Computed values

Within r2SCAN+rVV10, the etch step (*N)SiF3 + HCl(g) → *NH + SiClF3(g) (HCl breaking the last Si-N back bond; once the site has reacted with 2 HF) on β-Si3N4(0001) with 6.0 F and 6.0 NH per nm² (1.50 nm² cell) is found to have a length of the new N-H bond in the product of 1.01 Å.